DFT results

crystal, space group, expt., method, static dielectric constant
monoclinic potassium gadolinium double tungstate, -, -, "r²SCAN+U, with HSE06's ε∞", 13
Sr6ScAl(BO3)6, R-3, -, r²SCANh, 10
TiGe7O16, Immm, -, HSE06 hybrid DFT, 17
ordered ZnTe0.75S0.25, Pmn2_1, -, r2SCAN meta-GGA, 10
barium magnesium niobium oxide, P-3m1, "static permittivity = 32 (complex perovskite, ceramic, microwave frequency)", r²SCANh, 37
BiCuTe2, Pnma, -, r²SCAN+rVV10, 35
Sr2Ti3O8, C2/m, -, r²SCANh, 66
Ti3W2O12, Pbcn, -, r²SCANh, 26
β-trisilicon tetranitride, -, "static permittivity = 7.9 (β, ceramic, 298 K)", r2SCAN meta-GGA, 8
corundum-type vanadium trioxide, R-3c, -, "r²SCAN+U, with HSE06's ε∞", 14
ZnMoO4, P2/c, "ZnMoO4 (P-1): static permittivity = 8.67 (ceramic, microwave frequency)", r²SCANh, 19
chalcopyrite magnesium silicon arsenide, -, -, r²SCAN+rVV10, 11
BaErAl3SiO3N4, P6_3mc, -, r²SCANh, 12
Ba2Sn3O8, C2/m, -, r²SCANh, 10
Li4Mn3Fe(BO3)4, P1, -, "r²SCAN+U, with HSE06's ε∞", 8
gahnite (zinc aluminate), -, "static permittivity = 8.5 (spinel, ceramic, microwave frequency)", r2SCAN meta-GGA, 9